Calculations on the gas-phase ion-pair dissociation e⁻ + OsO2F → OsOF⁺ + O⁻ + e⁻ with CCSD(T)//ωB97X-D3(BJ) (remark: not checked against measurements; some of this molecule's thresholds have a large triples correction; a ground state's spin is unsure) yield a thermochemical threshold Eth(0 K) of 14.24 eV.
Calculations on the dissociation of Al(N(CH3)2)(C2H5)* into Al(C2H5)* and N(CH3)2* on Al-terminated γ-TiAl(110) with RPBE//rev-vdW-DF2 (remark: this method puts whole depositions too far uphill) yield a reaction energy at infinite separation of the adsorbed species of 0.14 eV.